Calculated properties

## CdHgSeTe (R3m)
Stillinger-Weber (force field) results
shear modulus (Hill average): 19.51 GPa
Young's modulus (Hill average): 51.37 GPa
Poisson's ratio (Hill average): 0.317
longitudinal speed of sound in a polycrystal: 3.226 km/s
transverse speed of sound in a polycrystal: 1.672 km/s
elastic Debye temperature: 177.5 K

## HfSnS2Se2 (P2/m)
PBE+D3(BJ) results
remark: doubtful
shear modulus (Hill average): 18.50 GPa
Young's modulus (Hill average): 47.11 GPa
Poisson's ratio (Hill average): 0.273

## CoNiB2 (Amm2)
PET-OMat-S (machine-learned potential) results
shear modulus (Hill average): 120.9 GPa
Young's modulus (Hill average): 316.3 GPa

## Li4C2SO5 (C2)
MACE-MPA-0 (machine-learned potential) results
shear modulus (Hill average): 21.06 GPa
Young's modulus (Hill average): 53.17 GPa
highest zone-centre vibration of the computed cell: 1501 cm⁻¹
energy of mixing from Li2CO3 and Li2CS3 in the C2/c structure: 26.77 meV/atom
Poisson's ratio (Hill average): 0.262
longitudinal speed of sound in a polycrystal: 5.720 km/s

## L12 FeCu3 (Pm-3m)
PBEsol results
remark: not the ground state
shear modulus (Hill average): 36.57 GPa
Young's modulus (Hill average): 102.1 GPa
highest zone-centre vibration of the computed cell: 254.0 cm⁻¹
largest spin moment on one atom: 2.552 μB
Poisson's ratio (Hill average): 0.396

## In5P4Sb (I-4m2)
PBEsol results
shear modulus (Hill average): 28.00 GPa
Young's modulus (Hill average): 72.69 GPa
elastic constant C11: 104.1 GPa
elastic constant C12: 30.04 GPa
elastic constant C13: 47.07 GPa
elastic constant C33: 83.41 GPa

## TaNbRu2 (P4/mmm)
PET-MAD-S 1.6 (machine-learned potential) results
shear modulus (Hill average): 49.55 GPa
Young's modulus (Hill average): 137.0 GPa
elastic constant C11: 318.0 GPa
elastic constant C12: 125.5 GPa
elastic constant C13: 150.8 GPa
elastic constant C33: 262.2 GPa

## NbIn3N4 (Pm-3m)
PET-OMAD-S (machine-learned potential) results
shear modulus (Hill average): 78.63 GPa
Young's modulus (Hill average): 207.6 GPa
highest zone-centre vibration of the computed cell: 505.9 cm⁻¹
energy of mixing from InN and NbN in the Fm-3m structure: 214.4 meV/atom

## Mo2Se3Te (Pmm2)
SevenNet-l3i5+D3(BJ) (machine-learned potential) results
shear modulus (Hill average): 15.75 GPa
Young's modulus (Hill average): 42.32 GPa

## Al8P6SbAs (R3m)
PET-OMAD-S (machine-learned potential) results
shear modulus (Hill average): 36.49 GPa
Young's modulus (Hill average): 94.32 GPa
elastic constant C11: 130.1 GPa
elastic constant C12: 53.17 GPa
elastic constant C13: 42.35 GPa
elastic constant C33: 146.2 GPa

## Co2NiCu (I4/mmm)
EAM (force field) results
shear modulus (Hill average): 68.57 GPa
Young's modulus (Hill average): 181.1 GPa
elastic constant C11: 217.4 GPa
elastic constant C12: 146.0 GPa
elastic constant C13: 143.4 GPa
elastic constant C33: 213.8 GPa

## In2AlGaO6 (Cm)
MACE-MPA-0 (machine-learned potential) results
shear modulus (Hill average): 58.90 GPa
Young's modulus (Hill average): 153.8 GPa
highest zone-centre vibration of the computed cell: 723.0 cm⁻¹
energy of mixing from InAlO3 and InGaO3 in the C2/m structure: 6.409 meV/atom
Poisson's ratio (Hill average): 0.305
longitudinal speed of sound in a polycrystal: 6.127 km/s

## Ta2SnGeO8 (I-4)
MACE-MPA-0 (machine-learned potential) results
shear modulus (Hill average): 34.92 GPa
Young's modulus (Hill average): 97.44 GPa
highest zone-centre vibration of the computed cell: 718.6 cm⁻¹

## In4GaSb5 (Imm2)
PET-MAD-S 1.6 (machine-learned potential) results
shear modulus (Hill average): 22.45 GPa
Young's modulus (Hill average): 57.50 GPa
Poisson's ratio (Hill average): 0.280
Vickers hardness (empirical estimate): 3.391 GPa
longitudinal speed of sound in a polycrystal: 3.623 km/s
transverse speed of sound in a polycrystal: 2.002 km/s

## SiGe3 (P-4m2)
r2SCAN results
shear modulus (Hill average): 59.59 GPa
Young's modulus (Hill average): 142.4 GPa
energy of mixing from Si and Ge in the Fd-3m structure: 10.34 meV/atom
Poisson's ratio (Hill average): 0.195
longitudinal speed of sound in a polycrystal: 5.826 km/s
transverse speed of sound in a polycrystal: 3.586 km/s

## ZnCd3Se2STe (Pm)
PET-MAD-S 1.6 (machine-learned potential) results
shear modulus (Hill average): 18.07 GPa
Young's modulus (Hill average): 48.29 GPa
highest zone-centre vibration of the computed cell: 285.0 cm⁻¹
energy of mixing from Cd4Se2STe and Zn4Se2STe in the Pmm2 structure: 6.135 meV/atom
Poisson's ratio (Hill average): 0.336
longitudinal speed of sound in a polycrystal: 3.683 km/s

## HfGeSi2O8 (C222)
PBEsol results
shear modulus (Hill average): 72.20 GPa
Young's modulus (Hill average): 194.3 GPa
highest zone-centre vibration of the computed cell: 903.2 cm⁻¹
energy of mixing from HfSiO4 and GeSiO4 in the I-4m2 structure: 36.63 meV/atom
Poisson's ratio (Hill average): 0.345
longitudinal speed of sound in a polycrystal: 7.269 km/s

## Ta2TiVSi8 (Cm)
PET-MAD-S 1.6 (machine-learned potential) results
shear modulus (Hill average): 87.98 GPa
Young's modulus (Hill average): 220.5 GPa
highest zone-centre vibration of the computed cell: 483.7 cm⁻¹

## Y2InN3 (Pmmm)
MACE-MPA-0 (machine-learned potential) results
shear modulus (Hill average): 97.20 GPa
Young's modulus (Hill average): 239.8 GPa
highest zone-centre vibration of the computed cell: 525.1 cm⁻¹
Poisson's ratio (Hill average): 0.234
longitudinal speed of sound in a polycrystal: 6.568 km/s
transverse speed of sound in a polycrystal: 3.873 km/s

## cubic perovskite CaTiO3
PET-OMat-S+D3(BJ) (machine-learned potential) results
shear modulus (Hill average): 106.0 GPa
Young's modulus (Hill average): 266.4 GPa
elastic constant C11: 349.3 GPa
elastic constant C12: 98.74 GPa
elastic constant C44: 94.83 GPa
lab value: CaTiO3 (perovskite, Pnma): shear modulus = 104 GPa (isotropic aggregate)

## Pd4Si3Ge (Pm)
PET-MAD-S 1.6 (machine-learned potential) results
shear modulus (Hill average): 60.29 GPa
Young's modulus (Hill average): 158.1 GPa
highest zone-centre vibration of the computed cell: 356.6 cm⁻¹
energy of mixing from PdSi and PdGe in the Pnma structure: 8.506 meV/atom
Poisson's ratio (Hill average): 0.311
longitudinal speed of sound in a polycrystal: 5.245 km/s

## Ga2ScInO6 (R3)
r2SCAN results
shear modulus (Hill average): 84.88 GPa
Young's modulus (Hill average): 223.8 GPa
highest zone-centre vibration of the computed cell: 671.8 cm⁻¹
Poisson's ratio (Hill average): 0.319
longitudinal speed of sound in a polycrystal: 7.271 km/s
transverse speed of sound in a polycrystal: 3.752 km/s

## InAl2GaO6 (R3)
r2SCAN results
shear modulus (Hill average): 116.1 GPa
Young's modulus (Hill average): 295.9 GPa
elastic constant C11: 420.9 GPa
elastic constant C12: 172.1 GPa
elastic constant C13: 112.4 GPa
elastic constant C33: 347.6 GPa

## Ni (Fm-3m)
PET-OMat-S (machine-learned potential) results
shear modulus (Hill average): 93.11 GPa
Young's modulus (Hill average): 242.9 GPa
elastic constant C11: 283.6 GPa
elastic constant C12: 168.2 GPa
elastic constant C44: 128.4 GPa
Poisson's ratio (Hill average): 0.304
lab value: shear modulus = 75 GPa (fcc), Young's modulus = 210 GPa (298 K), C11 = 250 GPa (298 K), C12 = 147.3 GPa (fcc), C44 = 123.5 GPa (fcc, single crystal, 300 K, adiabatic), Poisson's ratio = 0.312 (fcc)